optB88-vdW//r2SCAN+rVV10 run on bare TiN(100), full inhibitor layer of pivalic acid (bound by tBuCOOH → C5H9O2* + ½ H2), 1.78 nm² cell, 3.9 molecules per nm² (remark: r2SCAN+rVV10 missed its lab check on layers' densities and losses; its electronic state is in doubt) finished: average energy change of the reaction per molecule = -2.37 eV, reaction energy for re-adsorption of the most weakly bound molecule = -0.93 eV
LAK run on N on O's site in a stack of orthorhombic Hf0.5Zr0.5O2 between TiN(111) electrodes with 5.6 more O per nm², 1.3 Å from the electrode's outer plane at interface 2, at a site bonded to 3 Ti + 1 Zr, 6.3×10¹³ per cm² (remark: one site in one model; the oxide holds a little charge at the Fermi level; only its sign was checked against measurements) finished: electron injection barrier shift (positive = EWF increase) = 0.07 eV
r2SCAN run on InGaZnO4 in a low-density amorphous state at 4.75 g/cm³, O atom (bonded to 1 In, 1 Ga and 1 Zn at 1.78 to 2.14 Å), sample 5, generated by quenching, no defect introduced (remark: such values missed their lab check; a learned potential made the glass; the sign means little, as η is near 1) finished: ¹⁷O C_Q = 3.76 MHz, quadrupolar asymmetry parameter η_Q = 0.95
r2SCAN with HSE06 band edges + a polaron self-interaction correction run on cubic Dy2O3, Mg(Dy), at the 8a Wyckoff position with 6 O nearest neighbours, average distance 2.28 Å (remark: the host's gap may be too narrow; the carriers probably lie mostly on the host's atoms; this method missed its lab check; 4f levels left out) finished: acceptor level (−1/0) above E_v = 1.15 eV, acceptor level (−1/0) below E_c = 4.31 eV
r2SCAN + defect scattering theory run on Si2W (No. 139), Al(Si) (remark: not checked against measurements; only the initial slope, as a whole at.% may add far less; may not be converged with the cell's size) finished: Tr(Δρ_0)/(3c) (c → 0) = 7.70 μΩ cm per at.%, a-axis residual resistivity per atomic percent in the dilute limit = 7.80 μΩ cm per at.%, residual resistivity increase per at.% of defects along [001], dilute limit = 7.49 μΩ cm per at.%
r2SCAN + Boltzmann transport with a constant mean free path run on SrZn5 (No. 191), r2SCAN lattice parameters and atomic positions (remark: not checked against measurements) finished: three-axis average of the transverse orbital MR at a field-mean free path product of 100 T nm = 2.6 %, three-axis average of the transverse orbital MR at a field-mean free path product of 1000 T nm = 59 %, ordinary (orbital) longitudinal magnetoresistance averaged over three axes at a field–mean-free-path product of 100 T nm = 1.0 %, ordinary (orbital) longitudinal magnetoresistance averaged over three axes at a field–mean-free-path product of 1000 T nm = 17 %
CCSD(T)//ωB97X-D3(BJ) run on LaCl3 + AsH3 dissociation channel of the isolated LaCl3(AsH3) molecule (remark: not checked against measurements) finished: bond dissociation energy (BDE) at 0 K = 0.56 eV
r2SCAN+rVV10 run on 5-atom Al nucleus on an Ir(111) substrate, no reaction with the surface (remark: this method missed its lab check; a larger cell may hold a lower, longer shape) finished: energy of the heaped or upright form less the flat-lying form = 1.68 eV
HSE06 on r2SCAN+rVV10 geometries run on polar orthorhombic (Pca21) Hf0.5Zr0.5O2 with Mg on 3.12% of the cation sites and compensating vacancies on 1.56% of the O sites, clamped to the polar phase's (001) plane at -2% biaxial strain, in its own lowest orientation, one quasi-random Zr16Hf15MgO63 cell (remark: not checked against measurements) finished: energy relative to the polar orthorhombic Pca2_1 film = -28.2 meV per formula unit
HSE06 on r2SCAN geometries run on non-crystalline In2O3, In atom (bonded to 5 O; 3.92 Å from the defect) at interstitial H (charge +1; as a hydroxyl; nearest metals In at 2.5 Å, In at 2.6 Å, In at 2.9 Å, In at 3.1 Å and In at 3.3 Å) (remark: such values missed their lab check, which had only other elements; a learned potential made the glass; the structure isn't a minimum in HSE06; the sign means little, as η is near 1) finished: QCC C_Q for In-115 = 204 MHz
r2SCAN run on amorphous In-Ga-Zn oxide (In:Ga:Zn = 3:2:1), In atom (neighbours O at 2.03, 2.07, 2.11 and 2.17 Å; nearest metal Ga at 3.24 Å; 4.17 Å from the defect) at an O vacancy (charge +1; the missing O was bonded to 1 In, 2 Ga and 1 Zn; nearest metals In at 2.0 Å, Ga at 2.0 Å, Zn at 2.5 Å, Ga at 2.5 Å and Ga at 3.5 Å) (remark: a learned potential made the glass; this form is never the stable one in HSE06) finished: l = 0 component of the spin population in the atom's PAW augmentation sphere = -0.001 electrons, α minus β p-electron population in the atom's PAW sphere = -0.002 electrons, on-site d spin population (PAW sphere) = 0.000 electrons
r2SCAN on HSE06 geometries run on monoclinic HfO2, S(O), charge +1, spin 1/2, on the O site with 3 Hf at a mean 2.08 Å, about C1 symmetry, nucleus: O with 3 Hf at 2.06 to 2.23 Å and 1 S at 2.35 Å, 2.35 Å from the atom with the most spin (remark: this charge is never the stable one; in a test radical the isotropic part was over 25% off the all-electron value) finished: ¹⁷O isotropic hyperfine coupling constant = -62.3 MHz, A_dip(¹⁷O) (A∥ = A_iso + 2A_dip) = -43.9 MHz
PBEsol ΔSCF on r2SCAN+rVV10 geometries run on (101)-oriented α-cristobalite SiO2 with a single-silanol surface concentration of 4.9 × 10¹⁴ cm⁻², S atom (bonded to O and Si of the surface) of adsorbed atomic S, at a coverage of 0.61/nm² (remark: its lab check passed, but had no case like this; at best metastable, as a reacted form is lower; a bond of the surface opens) finished: BE(S 2p3/2) relative to E_vac of the surface prior to adsorption (single-line experimental calibration) = 169.50 eV
r2SCAN+rVV10 run on a free-standing (001) film of 8 cation layers cut from antipolar orthorhombic (Pbca) Hf0.5Zr0.5O2, indexed on a 10.0 × 5.2 × 5.1 Å cell, Hf and Zr in alternate planes, bare (remark: not checked against measurements) finished: mean nearest-neighbor cation–anion distance in cation layer 1 from the surface (two-face average) = 2.058 Å, mean nearest-neighbor cation–anion distance in cation layer 2 from the surface (two-face average) = 2.140 Å, mean nearest-neighbor cation–anion distance in cation layer 3 from the surface (two-face average) = 2.142 Å, mean nearest-neighbor cation–anion distance in cation layer 4 from the surface (two-face average) = 2.142 Å
HSE06 run on zinc-blende GaP, Sb(Ga) finished: 300 K emission peak width (FWHM) for capture of a CBM electron by the +2 charge state = 0.33 eV
CCSD(T)//PBE0-D3(BJ) run on the gas-phase reaction NbCl4Br → NbCl4 + Br (remark: not checked against measurements) finished: bond dissociation energy at 298 K (as an enthalpy) = 215.1 kJ mol⁻¹
r2SCAN run on polar orthorhombic (Pca21) ZrO2 with Y on 6.25% of the cation sites, Ga on 6.25% of the cation sites and compensating vacancies on 3.12% of the O sites, stress-free, one quasi-random Zr28Y2Ga2O62 cell, uniform polarization reversal with oxygen crossing the cation planes, through Pbcm (remark: not checked against measurements) finished: energy barrier for polarization reversal = 148.9 meV per formula unit, energy of the polarization-reversed state with respect to the starting state, for a fixed dopant arrangement = 36.5 meV per formula unit, spontaneous polarisation along c, taken as half the switched charge = 78.9 μC cm⁻²
LAK on r2SCAN geometries run on amorphous oxide of In and Ga in the atomic ratio 2:1, O atom (bonded to 3 In and 1 Ga; 3.04 Å from the defect) at an O vacancy (charge +2; the missing O was bonded to 1 In and 2 Ga; nearest metals Ga at 2.1 Å, In at 2.4 Å, Ga at 2.6 Å, In at 3.3 Å and In at 3.3 Å) (remark: such values missed their lab check; a learned potential made the glass; the sign means little, as η is near 1) finished: ¹⁷O C_Q = -2.24 MHz
r2SCAN ΔSCF run on diamond cubic Si (No. 227), Se(Si)–H(i) complex, charge +1, atom: Se with 4 Si at 2.44 to 3.15 Å, part of the defect (remark: such values missed their lab check, which had only other elements; one k-point can split like atoms by about 0.3 eV; less sure, as charge may have moved towards the hole) finished: Se 3d core-level shift with respect to Se_Si in the 0 charge state = 0.53 eV, final-state contribution to the Se 3d core-level shift relative to Se on the Si site in charge state 0 = 0.24 eV
scalar-relativistic Hartree-Fock run on isolated neutral Ar–Lu atom pair, vs. E_cm, classical scattering on the repulsive part of V(r), lowest state found (remark: not checked against measurements) finished: transport cross section at 100 eV = 4.48 Å², transport cross section at 300 eV = 2.62 Å², transport cross section at 1000 eV = 1.36 Å², transport cross section at 3000 eV = 0.706 Å²
ωB97M-V//ωB97X-D3(BJ) run on gas-phase dissociative electron attachment e⁻ + InMe(NEtMe) → In(NEtMe)⁻ + CH3 (remark: not checked against measurements) finished: thermochemical threshold E_th(0 K) = 0.73 eV
r2SCAN ΔSCF run on β-N4Si3 (No. 176), Ge(Si)–O(N) complex, charge +1, on the N site with 3 Si at 1.73 Å, atom: O with 2 Si at 1.76 to 1.77 Å and 1 Ge at 1.93 Å, part of the defect (remark: such values missed their lab check) finished: O 1s core-level shift with respect to O_N in the +1 charge state = -0.33 eV, initial-state O 1s binding-energy shift with respect to the O_N defect with charge +1 = -0.20 eV, final-state contribution to the O 1s core-level shift relative to O on the N site in charge state +1 = -0.13 eV
LDA run on wz-AlN:Zn,Zr with 16.7% Zn and 16.7% Zr as percentages of all cation sites, single-domain, fully relaxed Al32Zn8Zr8N48 supercell, one special quasi-random structure (remark: not checked against measurements) finished: e33 = 2.32 C m⁻², e31 = -0.76 C m⁻², e15 = -0.36 C m⁻², effective thin-film piezoelectric coefficient e31,f = -1.96 C m⁻²
r2SCAN+rVV10 run on I-covered Cu(111) at a coverage of 4.6 I atoms/nm², starting from the clean surface, removal of one surface atom as CuI(g), 0.66 nm² slab cell (remark: not checked against measurements; an upper bound) finished: ΔE_rem (minimum over sites found, any ligands supplied by the surface) = 4.93 eV